Calculated properties

[rev-vdW-DF2] bare Si(001)-2×1, band of the P-H stretch of PH2 bonded to Si (2 modes per cell) at the reacting site after the step PH3(g) → PH2* + H* (at the two atoms of one dimer (bare Si and bare Si)), 2.4 nm² supercell (remark: not checked against measurements; the product may have lower forms): infrared intensity (per cell, field normal to the surface) = 3.2 km/mol
[PBEsol] amorphous Si2N2O with 1.7 NH2/nm², 3.4 OH/nm² and 3.4 NH/nm², band of the bend of OH bonded to Si (mixed with the rock of NH2 bonded to Si; antisymmetric Si-N stretch of NH bonded to two Si; the 3rd highest in wavenumber of 3 such; one mode per cell), 1.2 nm² supercell (remark: not checked against measurements; one small patch, and a learned potential made the glass; rough, from few k-points): infrared intensity (per cell, summed over both in-plane directions) = 160 km/mol
[rev-vdW-DF2] hydroxylated (0001) surface of α-Al2O3 at a bridging OH coverage of 15.3 nm⁻², band of the bend of OH bonded to two Al (the highest in wavenumber of 3 such; one mode per cell) at the reacting site after the step O-H* + O-Hf(OH)3* → (O)2Hf(OH)2* + H2O (earlier: HfCl4 binds at O-H and loses Cl as HCl, then H2O replaces the grafted group's Cl with OH, releasing HCl (three times)), 1.4 nm² supercell (remark: not checked against measurements; the product may have lower forms): infrared intensity (per cell, field normal to the surface) = 25 km/mol
[PBEsol] α-cristobalite SiO2(101) surface with 4.9 single silanol groups per nm², band of the wag of CH2 bonded to two C (mixed with the twist of CH2 bonded to two C; C-C stretch of CH2 bonded to two C; the lower in wavenumber of 2 such; one mode per cell) at the reacting site after the step Ru(chd)(CO)3 → Ru(chd)(CO)2* + CO (chd = 1,3-cyclohexadiene), 1.6 nm² supercell (remark: not checked against measurements; the product may have lower forms): infrared intensity (per cell, field normal to the surface) = 0.9 km/mol
[PBEsol] bare (111)-oriented Rh, band of the skeletal bend at CH bonded to two C and Co (mixed with the antisymmetric Co-C stretch of CH bonded to two C and Co; 2 modes per cell) at the reacting site after the step CoCp(CO)2 → Co(C5H5)(CO)* + CO*, 1.0 nm² supercell (remark: not checked against measurements; the product may have lower forms): infrared intensity (per cell, field normal to the surface) = 0.9 km/mol
[r2SCAN+rVV10] hydroxylated monoclinic HfO2(-111) slab carrying 2.3 bridging and 2.3 terminal OH groups per square nanometer, band of the Hf-O stretch of OH bonded to two Hf (the lower in wavenumber of 2 such; one mode per cell) at the reacting site before the step O-HfCl3* + H2O → O-HfCl2(OH)* + HCl (earlier: HfCl4 binds at O-H and loses Cl as HCl), 1.3 nm² supercell (remark: not checked against measurements; less sure, as it couples to atoms that were held): infrared intensity (per cell, field normal to the surface) = 4.2 km/mol
[r2SCAN+rVV10] bare (110)-oriented Mo, band of the antisymmetric deformation of CH3 bonded to three Mo (mixed with the umbrella of CH3 bonded to three Mo; the lower in wavenumber of 2 such; one mode per cell) at the reacting site after the step InMe3 → InMe2* + Me*, 1.1 nm² supercell (remark: not checked against measurements; the product may have lower forms): infrared intensity (per cell, field normal to the surface) = 2.0 km/mol
[PBEsol] a-InGaZnO4 surface at a coverage of 6.9 OH/nm², band of the bend of OH bonded to Ga and In (the lower in wavenumber of 2 such; one mode per cell) at the reacting site before the step O-H* + O-SiMe2(NMe2)* → (O)2SiMe2* + HNMe2 (earlier: SiMe2(NMe2)2 binds at O-H and loses NMe2 as HNMe2), 1.2 nm² supercell (remark: not checked against measurements; one small patch, and a learned potential made the glass; rough, from few k-points): infrared intensity (per cell, summed over both in-plane directions) = 2.6 km/mol